Compound	Symmetry	System	Functional	Result
AgZnGaTe$_3$	Cm	-	HSE06+D3	magnetic moment 0.00 μB/atom
CdHfO$_3$	Pnma	(101)-oriented surface	r²SCAN	surface energy 1.38 J/m2
Ca3Ga2O6	I4/mmm	-	HSE06	formation energy -2.50 eV/atom
ordered GaSb$_{0.25}$As$_{0.75}$	P$\bar{4}$3m	(331)-oriented surface	r2SCAN+rVV10	surface energy 0.92 J/m2
Hg4SeS3	Pmn21	-	HSEsol	volume 25.8 Å³/atom
EuGd$_2$Te$_4$	P2/m	-	HSE06	free path beyond which half of the heat is carried at 300 K by the Boltzmann equation in HSE06 17.4 nm; share of the heat-carrying phonons' scattering that is by four-phonon collisions at 300 K by the Boltzmann equation in HSE06 8.0 %
NaCuZrS$_3$	Pnma	-	r²SCAN	volume 20.0 Å³/atom
Bi2Te4O11	C2/c	gap: HSE06, wavelength: 589, thickness: 500	r2SCAN with independent particles and HSE06's gap	spread of the onset of absorption between polarisations 0.08 eV; absorption coefficient at 589 nm 0.00 per μm; limiting solar efficiency of a film 500 nm thick 0.0 %; electronic permittivity by independent particles 4.66; Abbe number 21.1
NdSb$_3$Te$_6$	R$\bar{3}$m	-	r2SCAN with independent particles and HSE06's gap	spread of the onset of absorption between polarisations 0.02 eV; electronic permittivity by independent particles 24.86; limiting solar efficiency of a film 500 nm thick 21.7 %; absorption coefficient at 589 nm 90.11 per μm
MgHgS2	P-4m2	-	strained cells' levels (r2SCAN, without spin-orbit coupling)	holes' deformation potential 1.4 eV
Ag2BeGeS4	I-4	-	r2SCAN+rVV10	shear modulus 20 GPa; Young's modulus 55 GPa
Fe$_2$NiB	Pnma	-	Meep, on r2SCAN	wire-grid extinction ratio at 193 nm 17.9 dB; wire-grid transmittance at 193 nm 28 %